DFT results

Q: What does revPBE give for B2 MgAu (Pm-3m) (remark: doubtful)?
A: The density of states within about 0.4 eV of the Fermi energy is 0.316 states/eV per atom.

Q: What does GGA-PBE give for ZrTi<sub>2</sub>N<sub>3</sub> (P-3m1) (remark: doubtful: it includes the strain energy of another functional's geometry)?
A: The ΔE<sub>f</sub> is -1.70 eV per atom.

Q: What does r2SCAN meta-GGA give for substitutional Cr on the W site (site 3 of 4) in W<sub>2</sub>S<sub>3</sub>Se (Pmm2) (1 in 8) (remark: doubtful: it includes the strain energy of another functional's geometry)?
A: The substitutional energy is 1.05 eV.

Task: estimate the r2SCAN meta-GGA result for substitutional In on the Si site (next to 1 Co and 3 Ni) in Co<sub>2</sub>NiSi<sub>6</sub> (P-3m1) (1 in 24).
Answer: substitutional energy 1.55 eV

Q: What does SevenNet-0 (machine-learned potential) give for IrPdSi<sub>2</sub> (Pmn2<sub>1</sub>) (remark: doubtful: it relaxed to a cell whose proportions differ from the given one's by over 8%)?
A: The ΔE<sub>f</sub> is -0.64 eV per atom.

Q: What does GGA-PBEsol give for zinc metastannate (C2/m) (remark: doubtful)?
A: The harmonic average of the effective mass of holes over crystal directions is 2.829 m₀.

Q: What does DFT-LDA give for BaAg<sub>2</sub>SnS<sub>4</sub> (010) (I222) (3.6 Å film)?
A: The ionization potential (IP) is 6.03 eV.

Task: estimate the HSE06 hybrid DFT result for aluminum niobate (010) (Pbcn) (11.3 Å film).
Answer: ionization potential (IP) 7.91 eV